DFT results

Within r2SCAN meta-GGA, β-PtO2 in Pnnm is found to have a formation energy of -0.6 eV per atom. Experiment gives PtO2 (phase not stated) a formation enthalpy of -133.98 kJ/mol (298 K).
Within HSE06 hybrid DFT, Ca2Ag3Bi3S8 in R-3m, no. 166 is found to have a computed least direct gap of 2.22 eV.
La2Co2O5 in Pmc2_1, no. 26 was studied in r2SCAN meta-GGA, where its net magnetic moment equals 0.0 μB per atom.
KCrO2 (potassium chromite) in R-3m, no. 166 was studied in r2SCAN meta-GGA, where its density equals 4.28 g/cm³ and its cohesive energy equals 4.65 eV/atom.
Within r2SCAN meta-GGA, U4Os7Be6 in Im-3m, no. 229 is found to have a net magnetic moment of 0.2 μB per atom.
Within r2SCAN+U+rVV10, TiMoBr2Cl4 in C2, no. 5 is found to have a density of 3.56 g/cm³ and an energy above competing phases of 13 meV/atom.
wurtzite LiF in P63mc was studied in HSE06 hybrid DFT, where its computed least direct gap equals 10.02 eV. Measurements on LiF (Fm-3m) find a band gap of 13.6 eV (direct).
Within r2SCAN+rVV10, UBi2 (uranium dibismuthide) in P4/nmm, no. 129 is found to have a density of 11.96 g/cm³, an energy above competing phases of -34 meV/atom, a cohesive energy of 3.97 eV/atom and a states at Fermi level of 0.63 per eV per atom. When it is measured, the density is 12.38 g/cm³ (tetragonal).